compound, symmetry, system, theory, remark, result, measured
fergusonite NdNbO4, -, -, HSE06, 4f levels left out, calculated bandgap 5.3 eV, -
half-Heusler MgNiSb, F-43m, -, "r2SCAN, at 300 K with vibrations", -, vibrationally corrected r²SCAN volume at room temperature 18.56 Å³ per atom, -
orthorhombic La2O2(CN2), "Cmce, orthorhombic", -, r²SCAN, -, calculated bandgap 4.0 eV, -
cubic MgPdZnGe (magnesium palladium zinc germanide), "F-43m, cubic", -, r²SCAN, -, calculated density 7.07 g/cc; formation energy with respect to competing phases 237 meV per atom; cohesive energy (E_coh) 2.98 eV atom⁻¹; N(E_F) 0.32 per eV per atom, -
RbN3, C2/m, -, r2SCAN+rVV10, -, magnetic moment per atom 0.0 μB per atom, -
rhombohedral Li6Pt7Al16 intermetallic, "R-3m, rhombohedral", -, r²SCAN, -, calculated density 7.50 g/cc; formation energy with respect to competing phases 67 meV per atom; cohesive energy (E_coh) 4.46 eV atom⁻¹; N(E_F) 0.18 per eV per atom, -
CdZnGe2O6, R-3, -, r²SCAN, -, m_h* along the heaviest direction 5.07 m_0; splitting between the top two valence bands at the VBM 0.14 eV; smallest splitting between the lowest and next conduction bands near the conduction band minimum 2.48 eV; minimum splitting between the top two valence bands near the VBM 0.00 eV; energy separation between the CBM and the opposite-spin conduction band edge 0.00 eV; energy separation between the VBM and the opposite-spin valence band edge 0.00 eV, -
rhombohedral MgTiSb2O6, "R3m, rhombohedral", -, r²SCAN, -, V/N 13 Å³ per atom, -
Ba(SCN)2, C2/c, "gap: HSE06, wavelength: 589, thickness: 500", "r2SCAN with independent particles and HSE06's gap, at 589 nm", -, refractive index at 589 nm (for photon energies below the direct gap) 1.95; birefringence at 589 nm (if below the direct band gap) 0.701, -
tetragonal Ba5Cu42P10 (barium copper phosphide), "P4/mmm, tetragonal", -, r²SCAN, -, V/N 15 Å³ per atom, -
Ti2Ir2AlB2, Cmmm, -, GGA-PBE, -, E_f -1.0 eV atom⁻¹, -
PoTe, P4/mmm, -, r2SCAN+rVV10, -, E_f 0.0 eV atom⁻¹, -
cubic PdSbAs, "P213, cubic", -, "r2SCAN, for the best-conducting or the mean polarisation", -, ħω_p of the lowest plasmon (most conductive polarisation or polarisation average) 17.79 eV, -
trigonal CaNiAsH, "P3m1, trigonal", -, "phonons alone in r2SCAN, at 300 K", -, r2SCAN electron mean free path at room temperature 7.9 nm, -
orthorhombic CaIn7Sn intermetallic, "Fmm2, orthorhombic", -, r²SCAN, -, fraction of incident solar radiation absorbed by a flat surface 16 %; −ε′/ε″ (633 nm) 1.63; reflectance at 633 nm 84 %; visible light transmittance of a film 10 nm thick 17 %; reflectance difference between polarizations at 633 nm 4 points; mean interband contribution to Im ε between 800 and 2500 nm 92.0, -
orthorhombic CsCuCd2Se3 (cesium copper cadmium selenide), "Ama2, orthorhombic", -, HSE06, -, calculated bandgap 0.7 eV, -
rhombohedral Nb2HTe4, "R3m, rhombohedral", -, r²SCAN, -, highest magnetic moment on any atom 0.66 μ_B; μ_0M 0.07 T; unsigned degree of spin polarisation at E_F 3 %; min(E_non-FM) − E_FM 0.0 meV per magnetic atom, -
cubic WO3, -, -, HSE06, -, calculated bandgap 1.7 eV, "WO3 (phase not stated): band gap = 2.7 eV (indirect, approximate)"
cubic Ba2GaTaO6 (barium gallium tantalum oxide), "Fm-3m, cubic", -, HSE06, -, E_f -2.8 eV atom⁻¹, -
cubic GaTh3Se3 (gallium thorium selenide), "Pm-3m, cubic", -, r2SCAN+rVV10, -, B 84 GPa; shear modulus of elasticity 40 GPa; elastic modulus 103 GPa, -
tetragonal Rb3LuF6 (rubidium lutetium fluoride), "I4/mmm, tetragonal", -, r2SCAN+rVV10, -, V/N 22 Å³ per atom, -
monoclinic K3AlO3 (potassium aluminum oxide), "C2/m, monoclinic", -, r²SCAN, -, magnetic moment per atom 0.0 μB per atom, -
monoclinic CsAsO2, "P21, monoclinic", -, HSE06, -, calculated lowest direct bandgap 4.80 eV, -
monoclinic ordered GaBr1.5Cl0.5, "Cm, monoclinic", -, r2SCAN+rVV10, -, V/N 30 Å³ per atom, -
trigonal ScBeAsSe, "P3m1, trigonal", -, "HSE06, on the structure from r2SCAN, of the electrons alone, at long wavelengths", -, HSE06 birefringence 0.121; n (HSE06) 3.173, -
triclinic NbOCl3·H2O, "P1, triclinic", -, HSE06, -, calculated lowest direct bandgap 4.20 eV, -
tetragonal Ba2Mn2SbPF2, "P4mm, tetragonal", -, r²SCAN, -, calculated density 5.27 g/cc; formation energy with respect to competing phases 16 meV per atom; cohesive energy (E_coh) 4.43 eV atom⁻¹, -
hexagonal LiAuPo, "P63/mmc, hexagonal", -, r2SCAN+rVV10, -, calculated density 9.13 g/cc; formation energy with respect to competing phases 202 meV per atom; cohesive energy (E_coh) 2.92 eV atom⁻¹; N(E_F) 0.05 per eV per atom, -
tetragonal ordered ScMg1.5Cd1.5, "P-4m2, tetragonal", -, "phonons alone in r2SCAN, at 300 K", -, r2SCAN electron mean free path at room temperature 13.6 nm, -
tetragonal Li2CN2, "I4/mmm, tetragonal", -, r²SCAN, -, E_f -0.7 eV atom⁻¹, -
tetragonal HgIBr, "P42mc, tetragonal", -, r2SCAN+D4, -, E_f -0.4 eV atom⁻¹, -
Bi3Te2Cl10, P-1, -, derived from perturbation theory for the dielectric response (r2SCAN), -, maximum principal refractive index n_max 2.23; average transverse effective charge of bismuth 4.53 e, -